FeSeS in P213, no. 198 by GGA-PBEsol -> longitudinal wave velocity of the polycrystalline aggregate 7.112 km/s, transverse wave speed cT in a polycrystalline solid 4.426 km/s, Debye temperature derived from elastic moduli 603.8 K
CaY2O4 (calcium yttrium oxide) in Fd-3m, no. 227 by GGA-PBEsol -> longitudinal wave velocity of the polycrystalline aggregate 6.556 km/s, transverse wave speed cT in a polycrystalline solid 3.357 km/s, Debye temperature derived from elastic moduli 449.2 K
Ta2Ti2Cu3 in P3m1 by GGA-PBEsol -> longitudinal wave velocity of the polycrystalline aggregate 5.037 km/s, transverse wave speed cT in a polycrystalline solid 2.623 km/s, Debye temperature derived from elastic moduli 359.2 K
Fe2GeO5 in Cmcm, no. 63 by GGA-PBEsol -> longitudinal wave velocity of the polycrystalline aggregate 6.559 km/s, transverse wave speed cT in a polycrystalline solid 3.571 km/s, Debye temperature derived from elastic moduli 536.4 K